formula & space group & system & method & mean outward shift of the defect site's first shell of neighbours [Å] & largest shift of a host atom [Å] \\
\hline
ScZrNi$_2$ & Fm$\bar{3}$m, no. 225 & neutral Zr-on-Ni antisite defect (Zr$_\text{Ni}$), 32-atom cell & DFT (r2SCAN) & 0.106 & 0.126 \\
PbCdSnS3 & P3m1 & neutral S-on-Pb antisite, 24-atom cell & hybrid DFT (HSE06) & 0.212 & 0.631 \\
Zr$_3$Ta$_3$Al$_2$C$_4$ & P3m1, no. 156 & neutral C vacancy (V$_\text{C}$) (site 4 of 4), 36-atom cell & DFT-PBEsol & 0.044 & 0.059 \\
ordered Zr$_{0.4}$Ti$_{0.6}$C & R$\bar{3}$m, no. 166 & neutral Ti-on-Zr antisite defect (Ti$_\text{Zr}$), 40-atom cell & DFT (r2SCAN) & -0.061 & 0.062 \\